ilmenite-type LiNbO3 in R-3, +2.4% biaxial strain in the (0001) plane | PET-OMat-S (machine-learned potential) | frequency of the lowest Γ-point optical mode (negative values denote imaginary frequencies): 112.3 cm^-1
Sn3Ni12Sb in No. 25 | MACE-MPA-0 (machine-learned potential) | frequency of the lowest Γ-point optical mode (negative values denote imaginary frequencies): 67.34 cm^-1
Sn2Ni3Sb2 in No. 8 | MACE-MPA-0 (machine-learned potential) | frequency of the lowest Γ-point optical mode (negative values denote imaginary frequencies): 84.81 cm^-1
Al4RhCo in No. 166 | PET-OMat-S (machine-learned potential) | frequency of the lowest Γ-point optical mode (negative values denote imaginary frequencies): 87.21 cm^-1
RuTiPb2O6 in No. 87 | SevenNet-l3i5 (machine-learned potential) | frequency of the lowest Γ-point optical mode (negative values denote imaginary frequencies): -28.71 cm^-1
CuPt-ordered Ga2AsSb | DFT-PBEsol | frequency of the lowest Γ-point optical mode (negative values denote imaginary frequencies): 46.80 cm^-1
ReSeTe, free-standing 2D crystal | DFT-PBE | frequency of the lowest Γ-point optical mode (negative values denote imaginary frequencies): 136.5 cm^-1
Al2Ru in No. 139, +2% [100] uniaxial strain, lateral dimensions fixed | DFT-PBE | frequency of the lowest Γ-point optical mode (negative values denote imaginary frequencies): 236.1 cm^-1
InGa2P2Bi in No. 156 | PET-OMAD-S (machine-learned potential) | frequency of the lowest Γ-point optical mode (negative values denote imaginary frequencies): 34.50 cm^-1
TiVSi4 in No. 38 | PET-OMat-S (machine-learned potential) | frequency of the lowest Γ-point optical mode (negative values denote imaginary frequencies): 174.5 cm^-1
Sr6GeN2S in No. 123 | PET-MAD-S 1.6 (machine-learned potential) | frequency of the lowest Γ-point optical mode (negative values denote imaginary frequencies): -67.18 cm^-1
Cd3HgS2Se2 in No. 156, +3% equibiaxial strain in (0001), other strain components zero | Stillinger-Weber (force field) | frequency of the lowest Γ-point optical mode (negative values denote imaginary frequencies): 45.60 cm^-1